Relaxed structures from a DFT study of interstitial H near the interface of Si3N4 on the polar faces of GaN

They can include metastable forms and reference structures, such as a clean host or a free molecule. Learned potentials proposed many of the starting structures, and made any amorphous part.

A periodic cell (Ga75H22N146Si50, charge -1), relaxed in r2SCAN:
293
Lattice="11.4786 0 0 -0.4415 11.4701 0 -0.2932 -0.2245 23.9293" pbc="T T T"
H 7.25 10.33 0.012
N 10.15 1.236 0.45
N 0.025 6.634 0.549
N 9.179 4.408 0.689
N 1.678 0.44 0.85
N 6.988 1.975 0.808
N 3.835 2.723 0.839
N 0.754 3.569 0.841
N 6.124 4.99 0.766
N 2.161 8.864 0.826
N 10.531 9.641 0.779
N 4.299 11.099 0.778
N 3.05 5.783 0.874
N 8.298 7.363 0.92
N 5.257 8.086 0.887
N 7.412 10.414 1.006
Ga 8.735 2.506 1.244
Ga 10.127 7.844 1.338
Ga 9.224 10.979 1.31
Ga 6.521 0.279 1.438
Ga 3.371 0.908 1.443
Ga 0.392 1.685 1.356
Ga 5.685 3.182 1.403
Ga 10.944 4.883 1.414
Ga 7.841 5.568 1.45
Ga 4.748 6.27 1.406
Ga 1.774 7.037 1.357
Ga 0.833 10.187 1.376
Ga 2.575 4.089 1.458
Ga 6.993 8.625 1.542
Ga 3.911 9.348 1.481
N 0.348 1.748 3.338
N 8.79 2.512 3.271
N 10.961 4.84 3.339
N 1.686 7.098 3.349
N 10.099 7.854 3.307
N 9.214 10.944 3.296
N 6.527 0.204 3.398
N 3.468 0.955 3.401
N 5.647 3.269 3.368
N 2.563 4.009 3.405
N 7.869 5.558 3.376
N 4.809 6.326 3.381
N 3.903 9.372 3.405
N 0.808 10.129 3.356
N 6.995 8.621 3.453
Ga 1.675 0.457 3.978
Ga 10.084 1.244 3.987
Ga 7.006 2.004 3.951
Ga 3.894 2.741 4.022
Ga 0.796 3.517 3.993
Ga 9.204 4.275 3.976
Ga 6.096 5.038 4.014
Ga 3.018 5.814 3.974
Ga -0.059 6.61 4.01
Ga 8.344 7.344 4.008
Ga 5.223 8.092 4.049
Ga 2.116 8.869 4.014
Ga 10.524 9.653 3.969
Ga 7.449 10.435 3.998
Ga 4.338 11.165 4.048
N 7 1.995 5.927
N 9.208 4.283 5.931
N 3.016 5.812 5.943
N 10.521 9.655 5.931
N 1.681 0.464 5.955
N 10.085 1.231 5.954
N 3.895 2.751 5.975
N 0.803 3.518 5.951
N 6.108 5.041 5.958
N -0.072 6.591 5.96
N 8.336 7.353 5.952
N 5.22 8.104 5.986
N 2.124 8.883 5.965
N 7.447 10.422 5.954
N 4.336 11.167 5.994
Ga 6.553 0.217 6.594
Ga 3.439 0.973 6.616
Ga 0.373 1.739 6.618
Ga 8.756 2.501 6.582
Ga 5.667 3.252 6.588
Ga 2.57 4.032 6.597
Ga 10.973 4.796 6.586
Ga 7.877 5.561 6.56
Ga 4.777 6.308 6.595
Ga 1.707 7.093 6.589
Ga 10.096 7.886 6.597
Ga 6.997 8.633 6.572
Ga 3.888 9.379 6.607
Ga 0.802 10.158 6.614
Ga 9.208 10.918 6.606
N 8.752 2.506 8.534
N 5.66 3.247 8.54
N 10.987 4.798 8.538
N 7.873 5.574 8.498
N 4.782 6.297 8.542
N 1.713 7.096 8.531
N 10.103 7.912 8.546
N 6.99 8.636 8.516
N 3.886 9.365 8.546
N 6.541 0.205 8.557
N 3.439 0.975 8.571
N 0.382 1.735 8.591
N 2.571 4.027 8.556
N 0.81 10.154 8.585
N 9.207 10.916 8.567
Ga 9.2 4.31 9.127
Ga -0.059 6.608 9.135
Ga 8.328 7.363 9.119
Ga 5.227 8.09 9.14
Ga 10.079 1.235 9.192
Ga 6.986 1.99 9.187
Ga 3.892 2.758 9.217
Ga 0.827 3.521 9.24
Ga 6.121 5.026 9.16
Ga 3.009 5.808 9.2
Ga 2.129 8.868 9.222
Ga 7.436 10.406 9.189
Ga 4.311 11.15 9.174
Ga 1.699 0.449 9.277
Ga 10.54 9.688 9.283
N 9.195 4.349 11.049
N 8.339 7.385 11.031
N 10.055 1.249 11.13
N 6.135 4.995 11.111
N 3.002 5.809 11.143
N -0.062 6.64 11.051
N 5.24 8.054 11.073
N 4.27 11.103 11.107
N 6.987 1.977 11.153
N 3.891 2.764 11.169
N 0.822 3.532 11.236
N 2.142 8.842 11.176
N 7.419 10.405 11.158
N 1.707 0.432 11.25
N 10.547 9.751 11.312
Ga 6.465 0.174 11.713
Ga 8.77 2.574 11.699
Ga 10.958 4.875 11.657
Ga 7.868 5.631 11.719
Ga 4.792 6.263 11.716
Ga 10.089 7.903 11.727
Ga 6.991 8.593 11.706
Ga 0.345 1.713 11.848
Ga 5.659 3.228 11.786
Ga 1.671 7.06 11.817
Ga 3.93 9.292 11.755
Ga 3.474 0.969 11.866
Ga 2.598 4.058 11.926
Ga 9.119 11.008 11.872
Ga 0.925 10.112 12.014
H 3.685 1.112 13.438
H 0.208 1.501 13.382
N 6.091 0.041 13.541
N 8.958 2.954 13.547
N 10.797 5.205 13.586
N 8.084 5.776 13.63
N 5.002 6.114 13.611
N 9.999 7.821 13.617
N 6.982 8.277 13.589
N 1.401 7.138 13.732
N 4.065 8.695 13.738
N 2.937 4.279 13.796
N 9.021 -0.001 13.928
N 5.566 3.151 13.878
H -0.016 4.535 14.01
N 1.563 9.825 13.952
H 6.537 3.407 14.098
Si 9.155 4.576 14.085
Si 8.405 7.422 14.149
H 4.265 9.628 14.131
Si 5.498 7.617 14.215
Si -0.217 6.845 14.27
Si 4.534 4.666 14.372
H 0.426 2.635 14.454
Si 2.387 8.346 14.477
H 9.311 10.965 14.483
Si 5.605 1.352 14.605
Si 6.947 11.194 14.608
Si 8.841 1.722 14.716
N 0.533 3.385 15.138
N 7.262 1.39 15.281
Si 2.154 3.895 15.26
Si 0.897 10.596 15.26
N 1.518 0.803 15.514
N 9.204 4.32 15.747
N 10.673 10.634 15.687
N 3.359 2.739 15.845
N 8.48 7.869 15.839
N 4.656 0.462 15.913
N 10.095 1.825 15.917
N 5.71 7.649 15.926
N 6.559 10.182 15.888
N -0.398 6.795 16.012
N 4.665 4.854 16.103
N 2.815 8.057 16.145
Si 10.609 3.45 16.184
Si -0.106 0.792 16.298
Si 3.019 1.176 16.288
H 9.006 5.088 16.376
N 1.909 5.244 16.37
Si 7.063 8.621 16.435
Si 9.795 7.586 16.911
Si 4.375 7.903 16.913
N 1.302 10.022 16.897
Si 5.28 10.857 16.933
Si 4.515 3.357 16.995
H 6.415 2.09 17.084
Si 3.373 5.394 17.211
Si 0.475 5.75 17.155
Si -0.351 10.185 17.31
N 4.263 9.558 17.545
N 11.071 4.196 17.622
H 7.038 5.686 17.618
Si 2.518 9.15 17.614
N 5.674 2.373 17.729
N 2.589 1.348 17.934
N -0.137 0.303 18.015
N 10.314 8.912 17.954
N 9.41 6.425 18.093
N 3.875 6.724 18.111
N 7.211 8.849 18.106
N 6.862 0.128 18.18
N 3.453 3.998 18.198
H 2.061 0.596 18.35
H 6.002 6.96 18.529
N 0.608 6.745 18.584
H 8.734 2.133 18.748
Si 7.92 5.937 18.765
Si 7.379 10.356 18.909
Si 2.656 2.722 18.951
N 9.671 2.189 19.136
Si 10.079 3.872 19.081
Si 5.913 1.268 19.159
N 2.093 8.853 19.345
Si 10.375 0.667 19.439
N 8.396 4.398 19.386
Si 10.567 6.512 19.376
Si 6.426 7.982 19.538
N 8.987 10.674 19.547
Si 10.11 9.293 19.66
Si 4.274 6.311 19.826
Si 1.609 7.258 19.941
N 4.981 -0.067 19.957
N 1.285 3.019 19.98
N 3.801 2.304 20.134
N 10.95 4.981 20.082
N 5.419 4.904 20.156
N 7.522 6.828 20.236
N 2.553 5.843 20.296
N 9.914 7.767 20.329
N 4.842 7.927 20.346
N 6.614 9.678 20.292
N 6.397 2.48 20.372
Si 7.12 4.047 20.444
N 2.144 0.319 20.515
Si 1.14 4.658 20.624
N -0.025 9.886 20.618
Si 1.72 10.061 20.6
Si 4.893 3.375 20.749
Si 3.782 0.735 20.799
Si 4.803 9.678 20.814
Si 1.134 1.592 21.068
H -0.387 10.692 21.142
N 10.998 0.927 21.159
Si 8.676 7.355 21.443
H 0.164 8.228 21.53
N 0.708 7.366 21.575
N 3.133 9.886 21.694
Si 7.252 10.041 21.878
N 8.366 0.254 22.141
N 7.355 4.299 22.189
N 0.773 4.825 22.337
N 8.21 8.719 22.334
N 4.515 3.644 22.415
N 9.548 6.016 22.367
N 5.538 10.14 22.415
H 7.56 0.783 22.491
N 4.085 0.944 22.479
Si 9.794 1.246 22.491
N 10.113 3.026 22.526
N 1.675 2.299 22.552
H 5.491 6.129 22.566
Si -0.17 6.234 22.642
Si 8.966 4.397 22.833
Si 5.782 4.73 22.939
Si 4.057 10.825 22.946
Si 3.431 2.41 23.041
Si 0.373 3.348 23.044
H 1.927 8.637 23.732
H 10.152 9.395 23.687
H 7.959 7.305 23.836
H 5.002 7.918 23.795

A periodic cell (Ga75H22N146Si50, charge -1), relaxed in r2SCAN:
293
Lattice="11.4786 0 0 -0.4415 11.4701 0 -0.2932 -0.2245 23.9293" pbc="T T T"
H 7.212 10.324 0.042
N 10.197 1.226 0.484
N 0.061 6.611 0.553
N 9.213 4.39 0.702
N 7.024 1.961 0.818
N 3.879 2.705 0.833
N 0.798 3.552 0.844
N 6.155 4.979 0.776
N 2.188 8.85 0.83
N 10.56 9.626 0.788
N 4.334 11.086 0.781
N 1.711 0.426 0.855
N 3.082 5.771 0.878
N 8.326 7.346 0.932
N 5.286 8.075 0.896
N 7.437 10.401 1.025
Ga 8.772 2.489 1.258
Ga 10.157 7.827 1.341
Ga 9.253 10.966 1.318
Ga 3.404 0.897 1.44
Ga 0.431 1.673 1.375
Ga 5.719 3.169 1.406
Ga 10.982 4.861 1.418
Ga 4.778 6.258 1.412
Ga 1.805 7.022 1.364
Ga 0.861 10.175 1.381
Ga 6.549 0.272 1.459
Ga 2.616 4.072 1.454
Ga 7.872 5.552 1.458
Ga 3.938 9.337 1.484
Ga 7.022 8.609 1.555
N 0.371 1.737 3.349
N 8.812 2.5 3.282
N 10.984 4.826 3.343
N 10.119 7.841 3.311
N 9.233 10.932 3.303
N 6.545 0.195 3.412
N 3.488 0.945 3.401
N 5.669 3.259 3.372
N 2.585 3.997 3.405
N 7.89 5.546 3.382
N 4.829 6.315 3.386
N 1.704 7.086 3.353
N 3.92 9.361 3.408
N 0.826 10.118 3.36
N 7.015 8.608 3.463
Ga 1.696 0.445 3.981
Ga 10.104 1.231 3.994
Ga 7.026 1.996 3.959
Ga 3.914 2.731 4.022
Ga 0.818 3.506 3.997
Ga 9.225 4.264 3.982
Ga 6.115 5.028 4.016
Ga 3.037 5.803 3.974
Ga -0.041 6.597 4.014
Ga 8.364 7.331 4.013
Ga 2.132 8.858 4.016
Ga 10.542 9.641 3.972
Ga 7.468 10.423 4.004
Ga 5.24 8.082 4.051
Ga 4.353 11.154 4.052
N 7.009 1.988 5.932
N 9.216 4.275 5.934
N 3.022 5.806 5.942
N 10.529 9.646 5.935
N 1.687 0.455 5.958
N 10.094 1.222 5.959
N 3.903 2.744 5.974
N 0.809 3.51 5.954
N 6.116 5.034 5.959
N -0.067 6.581 5.963
N 8.344 7.343 5.956
N 5.227 8.095 5.986
N 2.129 8.874 5.966
N 7.456 10.412 5.958
N 4.342 11.158 5.997
Ga 6.561 0.208 6.591
Ga 3.443 0.966 6.612
Ga 0.379 1.73 6.622
Ga 8.764 2.493 6.585
Ga 5.674 3.246 6.586
Ga 2.575 4.025 6.592
Ga 10.978 4.788 6.59
Ga 7.885 5.553 6.562
Ga 4.783 6.3 6.594
Ga 1.711 7.085 6.591
Ga 10.102 7.878 6.6
Ga 7.003 8.623 6.573
Ga 3.893 9.368 6.604
Ga 0.807 10.15 6.618
Ga 9.217 10.91 6.609
N 8.75 2.5 8.536
N 5.657 3.244 8.535
N 2.561 4.025 8.548
N 10.978 4.792 8.541
N 7.87 5.569 8.498
N 4.776 6.292 8.54
N 1.703 7.091 8.533
N 10.096 7.909 8.549
N 6.985 8.627 8.515
N 3.878 9.354 8.54
N 6.539 0.196 8.551
N 3.431 0.972 8.565
N 0.376 1.73 8.597
N 0.803 10.15 8.59
N 9.206 10.912 8.568
Ga 9.191 4.304 9.133
Ga -0.071 6.602 9.137
Ga 8.322 7.356 9.124
Ga 5.221 8.085 9.14
Ga 10.071 1.23 9.2
Ga 6.981 1.984 9.178
Ga 3.884 2.76 9.197
Ga 0.819 3.518 9.24
Ga 6.117 5.025 9.156
Ga 3.001 5.804 9.195
Ga 2.121 8.862 9.221
Ga 7.435 10.396 9.18
Ga 4.304 11.141 9.151
Ga 1.692 0.444 9.279
Ga 10.532 9.682 9.29
N 8.321 7.382 11.037
N 10.035 1.247 11.14
N 6.969 1.968 11.14
N 3.87 2.773 11.143
N 9.17 4.345 11.055
N 6.12 5 11.103
N 2.983 5.806 11.136
N -0.092 6.636 11.052
N 5.222 8.054 11.074
N 7.412 10.392 11.142
N 4.25 11.094 11.078
N 0.802 3.532 11.233
N 2.122 8.837 11.175
N 1.696 0.431 11.264
N 10.528 9.748 11.322
Ga 6.456 0.155 11.676
Ga 8.744 2.57 11.708
Ga 10.932 4.87 11.661
Ga 7.847 5.634 11.732
Ga 4.772 6.261 11.713
Ga 10.064 7.901 11.743
Ga 6.974 8.591 11.71
Ga 3.477 0.976 11.804
Ga 5.643 3.231 11.758
Ga 1.644 7.05 11.802
Ga 3.909 9.289 11.752
Ga 0.326 1.717 11.853
Ga 2.575 4.059 11.921
Ga 9.094 11.006 11.883
Ga 0.902 10.102 12.021
H 3.817 1.193 13.384
H 0.18 1.518 13.384
N 6.037 -0.044 13.479
N 8.884 2.958 13.559
N 10.749 5.192 13.586
N 8.046 5.791 13.649
N 4.972 6.106 13.607
N 9.961 7.821 13.637
N 6.949 8.283 13.593
N 1.351 7.109 13.708
N 4.011 8.673 13.741
N 5.513 3.135 13.804
N 2.906 4.273 13.791
N 8.945 -0.006 13.947
H -0.064 4.525 14.016
N 1.497 9.798 13.958
H 6.482 3.336 14.073
Si 9.104 4.577 14.096
H 4.195 9.617 14.114
Si 8.365 7.438 14.178
Si 5.467 7.611 14.21
Si 4.518 4.638 14.347
Si -0.259 6.826 14.267
Si 5.418 1.29 14.442
H 0.391 2.646 14.455
Si 2.325 8.307 14.465
H 9.232 10.964 14.504
Si 6.856 11.19 14.603
Si 8.728 1.722 14.725
N 0.5 3.389 15.148
N 7.117 1.381 15.208
Si 2.135 3.882 15.264
Si 0.812 10.578 15.254
N 1.395 0.796 15.499
N 4.393 0.356 15.639
N 10.588 10.606 15.705
N 3.325 2.715 15.831
N 9.166 4.331 15.759
N 10.01 1.829 15.914
N 5.674 7.643 15.922
N 8.437 7.911 15.882
N 6.417 10.186 15.887
N -0.412 6.776 16.014
N 4.701 4.773 16.073
N 2.714 7.936 16.128
Si 2.907 1.162 16.225
Si 10.564 3.444 16.186
Si -0.211 0.775 16.301
H 9.011 5.115 16.379
N 1.939 5.203 16.411
Si 6.992 8.657 16.478
Si 4.906 10.75 16.672
Si 9.791 7.594 16.918
Si 4.299 7.839 16.865
N 1.244 9.995 16.878
H 6.454 1.989 17.009
Si 4.56 3.256 16.969
Si 3.445 5.31 17.208
Si 0.488 5.723 17.151
Si -0.402 10.181 17.321
N 4.113 9.457 17.475
N 11.053 4.188 17.616
Si 2.412 9.053 17.58
H 5.745 0.101 17.738
N 5.755 2.307 17.689
N 2.605 1.301 17.909
H 6.831 6.063 17.862
N -0.185 0.293 18.017
N 10.34 8.877 17.993
N 9.411 6.423 18.094
N 4.036 6.639 18.082
N 3.525 3.926 18.19
N 7.126 8.904 18.167
H 2.115 0.537 18.348
N 0.631 6.713 18.582
N 7.642 0.562 18.692
Si 7.952 5.978 18.815
H 8.795 1.97 18.907
Si 2.689 2.671 18.941
Si 7.567 10.479 19.029
Si 10.094 3.844 19.094
Si 6.211 1.272 19.168
N 9.746 2.195 19.255
N 2.107 8.793 19.338
N 8.389 4.423 19.37
Si 10.595 6.472 19.369
Si 10.41 0.645 19.508
Si 6.575 8.167 19.686
Si 10.256 9.236 19.732
N 9.175 10.564 19.705
Si 4.313 6.297 19.813
N 5.141 -0.053 19.959
N 1.306 2.98 19.963
Si 1.627 7.219 19.959
N 10.973 4.955 20.087
N 3.789 2.32 20.178
N 5.449 4.944 20.179
N 7.55 6.885 20.244
N 4.953 7.95 20.212
N 2.603 5.825 20.271
N 6.391 2.538 20.396
N 9.986 7.71 20.361
N 6.749 9.74 20.374
N 2.248 0.287 20.5
Si 7.137 4.061 20.465
Si 1.163 4.608 20.615
Si 1.825 10.032 20.601
Si 4.901 3.398 20.737
N 0.105 9.819 20.712
Si 3.896 0.74 20.763
Si 4.9 9.766 20.801
Si 1.217 1.553 21.075
N 11.094 0.878 21.223
H -0.275 10.64 21.204
Si 8.748 7.344 21.487
N 0.78 7.325 21.608
H 0.28 8.215 21.59
N 3.247 9.857 21.668
Si 7.354 10.056 21.966
N 8.447 0.245 22.205
N 7.394 4.322 22.203
N 0.817 4.791 22.33
N 4.546 3.654 22.418
N 9.592 5.988 22.38
N 8.281 8.695 22.384
N 5.617 10.127 22.448
H 7.639 0.789 22.528
N 4.157 0.928 22.465
Si 9.878 1.228 22.527
N 10.159 3.006 22.547
N 1.739 2.279 22.554
H 5.525 6.131 22.587
Si -0.118 6.201 22.65
Si 9.005 4.374 22.85
Si 5.812 4.727 22.95
Si 3.488 2.394 23.028
Si 0.426 3.317 23.046
Si 4.127 10.819 22.952
H 1.95 8.617 23.737
H 10.18 9.379 23.696
H 7.984 7.297 23.849
H 5.033 7.908 23.805

A periodic cell (Ga75H22N146Si50, charge -1), relaxed in r2SCAN:
293
Lattice="11.4786 0 0 -0.4415 11.4701 0 -0.2932 -0.2245 23.9293" pbc="T T T"
H 7.168 10.326 0.071
N 10.152 1.228 0.474
N 0.003 6.618 0.548
N 9.156 4.399 0.702
N 6.089 4.976 0.732
N 6.989 1.964 0.814
N 3.84 2.687 0.841
N 10.523 9.632 0.793
N 1.673 0.425 0.884
N 0.735 3.56 0.869
N 3.035 5.763 0.87
N 8.279 7.355 0.937
N 5.242 8.08 0.916
N 2.152 8.851 0.862
N 4.289 11.115 0.853
N 7.394 10.411 1.052
Ga 8.733 2.495 1.262
Ga 1.762 7.026 1.35
Ga 10.109 7.835 1.343
Ga 9.214 10.97 1.317
Ga 0.385 1.671 1.381
Ga 5.682 3.17 1.403
Ga 10.926 4.878 1.426
Ga 7.809 5.563 1.437
Ga 4.729 6.265 1.401
Ga 0.827 10.169 1.398
Ga 6.509 0.283 1.481
Ga 3.355 0.896 1.5
Ga 2.57 4.068 1.452
Ga 3.897 9.34 1.519
Ga 6.978 8.614 1.569
N 8.785 2.504 3.283
N 10.95 4.833 3.348
N 1.678 7.086 3.35
N 10.092 7.846 3.313
N 9.208 10.938 3.306
N 6.522 0.205 3.432
N 3.458 0.951 3.44
N 0.341 1.74 3.358
N 5.642 3.262 3.368
N 2.559 3.996 3.403
N 7.855 5.548 3.368
N 4.801 6.317 3.38
N 3.898 9.366 3.439
N 0.799 10.121 3.378
N 6.988 8.615 3.478
Ga 1.664 0.447 3.999
Ga 10.077 1.235 4
Ga 7.002 2.004 3.968
Ga 3.891 2.739 4.034
Ga 0.79 3.511 3.995
Ga 9.193 4.271 3.978
Ga 6.088 5.032 4.014
Ga 3.01 5.804 3.968
Ga -0.066 6.604 4.012
Ga 8.338 7.332 4.007
Ga 2.107 8.857 4.022
Ga 10.514 9.645 3.977
Ga 7.446 10.43 4.011
Ga 5.217 8.082 4.06
Ga 4.334 11.159 4.071
N 7 1.994 5.94
N 9.203 4.277 5.932
N 3.013 5.805 5.939
N 10.516 9.65 5.939
N 1.678 0.459 5.97
N 10.082 1.225 5.966
N 3.896 2.748 5.984
N 0.8 3.512 5.952
N 6.108 5.034 5.957
N -0.077 6.585 5.961
N 8.335 7.344 5.952
N 5.221 8.098 5.996
N 2.121 8.877 5.972
N 7.448 10.42 5.965
N 4.338 11.165 6.012
Ga 6.556 0.214 6.603
Ga 3.438 0.969 6.622
Ga 0.37 1.734 6.623
Ga 8.756 2.498 6.591
Ga 5.667 3.249 6.595
Ga 2.567 4.026 6.594
Ga 10.968 4.79 6.584
Ga 7.876 5.557 6.56
Ga 4.776 6.3 6.587
Ga 1.703 7.086 6.582
Ga 10.092 7.88 6.597
Ga 7.002 8.629 6.57
Ga 3.886 9.376 6.607
Ga 0.797 10.151 6.616
Ga 9.208 10.913 6.618
N 8.758 2.504 8.545
N 5.666 3.244 8.545
N 10.984 4.789 8.534
N 7.879 5.572 8.496
N 4.789 6.292 8.53
N 1.709 7.091 8.522
N 10.102 7.911 8.545
N 7.005 8.639 8.512
N 3.891 9.37 8.544
N 6.55 0.205 8.564
N 3.442 0.972 8.574
N 0.385 1.73 8.594
N 2.57 4.019 8.55
N 0.809 10.15 8.582
N 9.212 10.912 8.579
Ga 9.2 4.309 9.135
Ga -0.066 6.601 9.12
Ga 8.332 7.359 9.123
Ga 5.241 8.092 9.107
Ga 10.085 1.231 9.198
Ga 6.994 1.988 9.195
Ga 3.894 2.755 9.211
Ga 0.825 3.516 9.235
Ga 6.131 5.026 9.152
Ga 3.013 5.804 9.171
Ga 2.13 8.865 9.202
Ga 7.44 10.407 9.199
Ga 4.322 11.156 9.176
Ga 1.704 0.441 9.275
Ga 10.546 9.681 9.289
N -0.08 6.631 11.032
N 8.345 7.38 11.037
N 5.269 8.067 11.027
N 10.068 1.243 11.137
N 9.194 4.352 11.059
N 6.148 5.001 11.102
N 3.012 5.809 11.107
N 2.153 8.836 11.149
N 4.291 11.121 11.112
N 1.718 0.421 11.243
N 7.002 1.98 11.164
N 3.899 2.764 11.161
N 0.819 3.525 11.231
N 7.427 10.415 11.173
N 10.563 9.743 11.323
Ga 6.476 0.184 11.747
Ga 8.788 2.572 11.703
Ga 10.958 4.871 11.66
Ga 7.872 5.636 11.745
Ga 4.804 6.292 11.659
Ga 1.66 7.045 11.747
Ga 10.089 7.899 11.738
Ga 7.007 8.597 11.704
Ga 3.951 9.3 11.69
Ga 0.361 1.7 11.847
Ga 5.668 3.235 11.757
Ga 3.477 0.972 11.873
Ga 2.597 4.061 11.886
Ga 9.137 11.001 11.874
Ga 0.952 10.102 12.022
H 3.624 1.118 13.434
H 0.251 1.457 13.383
N 9.034 2.946 13.545
N 5.021 6.175 13.539
N 6.124 0.119 13.595
N 10.808 5.206 13.596
N 1.381 7.105 13.648
N 9.994 7.823 13.631
N 7.011 8.309 13.589
N 4.119 8.745 13.623
N 2.932 4.295 13.749
N 8.095 5.775 13.674
N 5.599 3.208 13.874
N 1.654 9.77 13.947
N 9.061 -0.004 13.955
H 0.002 4.534 14.001
H 4.25 9.683 14.028
H 6.563 3.513 14.064
Si 9.183 4.57 14.099
Si 8.404 7.444 14.187
Si 5.508 7.675 14.198
Si 4.531 4.719 14.263
Si -0.215 6.849 14.264
Si 2.466 8.252 14.321
H 0.47 2.579 14.43
H 9.347 10.939 14.488
Si 5.707 1.462 14.652
Si 8.936 1.721 14.723
Si 6.987 11.246 14.651
N 0.575 3.333 15.11
Si 2.161 3.92 15.235
N 7.351 1.461 15.307
Si 1.057 10.468 15.334
N 1.661 0.701 15.567
N 10.808 10.559 15.695
N 9.245 4.26 15.756
N 3.073 7.63 15.8
N 10.195 1.761 15.929
N 3.406 2.903 15.896
N 4.589 5.087 15.945
N 5.71 7.805 15.905
N 8.468 7.932 15.887
N 4.73 0.655 15.975
N -0.408 6.813 16.013
N 6.626 10.308 15.999
Si 10.677 3.403 16.178
Si 0.003 0.708 16.292
Si 3.077 1.322 16.307
N 1.839 5.223 16.344
H 9.083 5.031 16.394
Si 3.266 6.083 16.521
Si 7.045 8.691 16.493
H 6.535 2.567 16.868
Si 9.805 7.62 16.922
Si 4.351 8.098 16.893
N 1.385 9.668 16.888
Si 4.47 3.728 16.991
Si 5.273 10.989 16.951
Si 0.449 5.763 17.174
Si -0.233 10.078 17.317
N 4.173 9.696 17.4
N 5.827 2.827 17.559
N 11.088 4.205 17.606
H 6.833 6.07 17.792
N 2.437 1.63 17.862
N 0.004 0.24 18.023
N 3.941 6.763 17.975
N 10.283 8.926 17.992
N 9.418 6.442 18.092
H 1.743 0.972 18.21
N 6.974 8.879 18.188
Si 2.585 9.804 18.158
N 6.663 0.27 18.294
N 3.562 4.192 18.379
H 8.87 2.097 18.497
H 2.437 11.161 18.54
N 0.6 6.774 18.597
Si 7.927 6.038 18.781
Si 5.982 1.751 18.925
N 9.72 2.202 19.044
Si 2.812 2.8 18.982
Si 10.058 3.901 19.032
Si 7.29 10.445 18.998
N 8.377 4.464 19.319
Si 10.43 0.684 19.395
Si 4.034 5.663 19.374
Si 10.578 6.522 19.407
N 8.973 10.754 19.459
N 2.073 8.882 19.589
Si 10.059 9.326 19.691
N 4.225 2.013 19.808
Si 6.38 8.164 19.794
Si 1.626 7.247 19.969
N 1.551 3.009 20.127
N 5.437 4.751 20.133
N 10.957 4.938 20.067
N 4.251 10.75 20.072
N 7.443 6.856 20.227
N 2.486 5.767 20.256
N 9.85 7.773 20.341
N 4.819 7.867 20.335
N 6.606 2.481 20.359
Si 7.142 4.133 20.434
N 6.794 9.716 20.405
N 2.175 0.293 20.635
Si 1.144 4.633 20.643
Si 3.889 0.526 20.718
Si 5.038 3.194 20.785
N -0.119 9.894 20.754
Si 1.651 10.031 20.867
Si 4.451 9.383 21.045
N 10.996 0.983 21.131
Si 1.177 1.56 21.132
H -0.489 10.726 21.222
Si 8.635 7.344 21.481
H 0.125 8.17 21.521
N 0.659 7.299 21.553
Si 7.185 9.992 22.003
N 2.908 9.652 22.115
N 8.351 0.204 22.237
N 7.332 4.337 22.186
N 0.751 4.788 22.348
N 4.138 0.876 22.417
N 4.505 3.517 22.369
N 9.525 5.984 22.356
N 8.136 8.634 22.448
Si 9.775 1.232 22.509
H 5.341 6.076 22.493
N 5.446 9.959 22.524
H 7.568 0.755 22.613
N 1.659 2.243 22.637
N 10.084 3.009 22.553
Si -0.195 6.198 22.647
Si 8.942 4.381 22.853
Si 5.725 4.717 22.903
Si 4 10.755 23.037
Si 3.422 2.3 23.054
Si 0.358 3.321 23.076
H 10.164 9.387 23.7
H 4.992 7.96 23.827
H 1.979 8.689 23.768
H 7.936 7.364 23.857
